First-principles data

hexagonal titanium zirconium ruthenium nitride Ti₂ZrRuN₄ in #187
functional: OFR2
average DOS within approximately ±0.2 eV of the Fermi level: 0.723 states/eV per atom

orthorhombic intermetallic Pt₂Al in #62, under biaxial strain of -1.2% in the (010) plane
functional: optPBE-vdW
average DOS within approximately ±0.4 eV of the Fermi level: 0.365 states/eV per atom

BaEu2Cu6Al3 in C2/m, +2.4% biaxial strain in the (010) plane
functional: DFT-HSE06
average DOS within approximately ±0.4 eV of the Fermi level: 0.420 states/eV per atom
near-EF spin polarization: -1.83 %
highest spin moment of any atom: 6.979 μ_B

Hg4SiGe3 in Pmm2
functional: DFT-HSE06
calculated energy gap: 0.0 eV

tetragonal intermetallic IrRuNi₄Al₆ in #107
functional: PET-OMat-S (machine-learned potential)
enthalpy of formation: -0.7 eV atom⁻¹

rhombohedral platinum nickel sulfide Pt₃NiS₈ in #166, under biaxial strain of +1.6% in the (10-10) plane
functional: HSE06+D3
calculated min. direct gap: 1.162 eV
E_strain: 2.960 meV per atom
⟨σ∥⟩ (tension positive): 1.614 GPa

cubic nickel nitride Ni₈N in #225, uniaxially strained by +1% along [001]
functional: DFT-PBEsol
theoretical density: 8.880 g cm⁻³
mean nearest-neighbor separation: 1.983 Å
shortest N–X distance (X in the first shell): 1.830 Å
longest N–neighbour distance in the first coordination sphere: 1.839 Å
average transverse strain: -0.370 %

tetragonal intermetallic TaRe₂Ga in #123, lattice fixed to that of TaMn₂Ga
functional: DFT-r2SCAN
calculated energy gap: 0.0 eV

tetragonal CS₂ in #136
functional: PET-MAD-S 1.6+D3(BJ) (machine-learned potential)
remark: doubtful: it relaxed to a cell whose proportions differ from the given one's by over 8%
elastic stiffness constant C44: 3.03 GPa
Poisson's ratio from the Hill-averaged bulk and shear moduli: 0.225

antiperovskite Co₄N, at a pressure of 8 GPa
functional: WC
net magnetization: 1.2 μB per atom

Na2ScBiSe2S2 in P2/m
functional: DFT-HSE06
cell volume per atom: 24 Å3/atom

rhombohedral hafnium tantalum selenide Hf₂TaSe₆ in #148, under biaxial strain of -1.6% in the (0001) plane
functional: rev-vdW-DF2
average DOS within approximately ±0.2 eV of the Fermi level: 0.369 states/eV per atom
E_strain: 5.844 meV per atom
⟨σ∥⟩ (tension positive): -2.475 GPa

tetragonal intermetallic Rh₃Ag₂In in #123
functional: SevenNet-0 (machine-learned potential)
cell volume per atom: 17 Å3/atom

rhombohedral intermetallic IrRh₂CoAl₄ in #166
functional: MACE-MPA-0 (machine-learned potential)
elastic stiffness constant C44: 93.48 GPa
Poisson's ratio from the Hill-averaged bulk and shear moduli: 0.286
longitudinal sound velocity vl (polycrystalline): 6.255 km s⁻¹
aggregate shear-wave velocity VS: 3.424 km s⁻¹
Debye temperature derived from elastic moduli: 481.1 K

orthorhombic ordered LaP₀.₈As₀.₂ in #71
functional: DFT-r2SCAN
lattice parameter a: 4.308 Å
unit cell dimension b: 6.094 Å
c: 21.54 Å
theoretical density: 5.248 g cm⁻³
mean nearest-neighbor separation: 3.033 Å

rhombohedral intermetallic Sr₄PdAg₃ in #166
functional: optB86b-vdW
average DOS within approximately ±0.2 eV of the Fermi level: 0.705 states/eV per atom

orthorhombic Zn₂NiIr₂Zr₃Mg in #38
functional: DFT-PBEsol
minimum optical phonon frequency ω_min at the Γ point (imaginary modes negative): 101.8 cm-1

Zn2Cd2S2SeTe in Aem2
functional: PET-OMat-S (machine-learned potential)
cell volume per atom: 26 Å3/atom

Fe3Mn2Pt4Cu3 in P2/m
functional: DFT-HSE06
remark: doubtful: it includes the strain energy of another functional's geometry
enthalpy of formation: -0.3 eV atom⁻¹

Sn4TeS7 in P3m1, +1.5% biaxial strain in the (0001) plane
functional: evGW0@r2SCAN
calculated min. direct gap: 1.875 eV

monoclinic tantalum niobium molybdenum carbide TaNb₄MoC₃ in #8
functional: DFT-PBEsol
cell volume per atom: 14 Å3/atom

CuAlS2 in Pmn21
functional: DFT-HSE06
remark: doubtful: it includes the strain energy of another functional's geometry
total-energy difference E − E(ordered I-42d): 108.7 meV per atom

trigonal ordered TaW₀.₅Mo₀.₅N₂ in #156, at a pressure of 8 GPa
functional: DFT (LDA)
average DOS within approximately ±0.2 eV of the Fermi level: 0.285 states/eV per atom

TiPdNiGa in F-43m
functional: PET-OMat-S (machine-learned potential)
minimum optical phonon frequency ω_min at the Γ point (imaginary modes negative): 78.06 cm-1